DFT results

Crystal; Symmetry; Method; abs. cross section per particle volume (small sphere in water, 400–700 nm) [μm²/μm³]; abs. cross section per particle volume (small sphere in water, 700–1350 nm) [μm²/μm³]
hexagonal Zr4GeC2Bi; P-6m2, No. 187; r2SCAN; 16; 6.2
cubic ZnMn4S8; F-43m, No. 216; r2SCAN; 16; 8.8
tetragonal La2Ni4Sn3Ge; P-4m2, No. 115; r2SCAN; 20; 8.1
rhombohedral Bi3O3S; R-3, No. 148; r2SCAN; 8.4; 11
tetragonal Sr2NiRuO6; I4/m, No. 87; r2SCAN+U; 19; 2.0
rhombohedral Nb6InGa; R-3, No. 148; r2SCAN; 11; 4.5
Hf2IrGe; P21/m; r2SCAN; 15; 5.6
ScIrPdGa; F-43m; r2SCAN; 19; 7.3
orthorhombic LaHfRh2; Cmcm, No. 63; r2SCAN; 15; 5.6
monoclinic Ba3Ga2Ge4; C2/m, No. 12; r2SCAN; 11; 8.0
monoclinic Pd3Pt2Sb2; C2/m, No. 12; r2SCAN; 18; 5.3
tetragonal Ti4RhIr3; I4/mmm, No. 139; r2SCAN; 8.9; 5.2
tetragonal VNi9Sn2; P4/mmm, No. 123; r2SCAN; 15; 2.7
hexagonal Sc6MnSb2; P-62m, No. 189; r2SCAN; 17; 5.8
hexagonal VCrB4; P6/mmm, No. 191; r2SCAN; 16; 4.1
orthorhombic Sc6Ag5In; Cmmm, No. 65; r2SCAN; 24; 11
orthorhombic Cu2AgGa; Pmmn, No. 59; r2SCAN; 24; 1.8
tetragonal CoNi2; I4/mmm, No. 139; r2SCAN; 13; 3.7
orthorhombic Ca3In2Ga3; Cmcm, No. 63; r2SCAN; 13; 4.2
orthorhombic CuAg2Zn; Imm2, No. 44; r2SCAN; 35; 0.89
monoclinic La6GeAs3Cl2; C2/m, No. 12; r2SCAN+rVV10; 13; 17
orthorhombic Sc3OsC4; Immm, No. 71; r2SCAN; 12; 4.5
TiPd6Ag; P4/mmm; r2SCAN; 11; 3.6
tetragonal Sr2Ga5Al3; P-4m2, No. 115; r2SCAN; 9.5; 4.6
orthorhombic NaCuTiSeS2; Cmcm, No. 63; r2SCAN; 18; 4.0
TiTaTe4; P2/m; r2SCAN+rVV10; 14; 8.8
tetragonal ScW2Al4; I4/mmm, No. 139; r2SCAN; 16; 6.1
monoclinic CuAu4Ge; C2/m, No. 12; r2SCAN; 17; 3.3
monoclinic La5Ga5Al2; C2/m, No. 12; r2SCAN; 18; 5.5
MgPd2In2; P-3m1; r2SCAN; 21; 6.9
orthorhombic SrSbS3; Pnma, No. 62; r2SCAN; 11; 6.8
tetragonal SrPdAu4In; I-4m2, No. 119; r2SCAN; 21; 3.8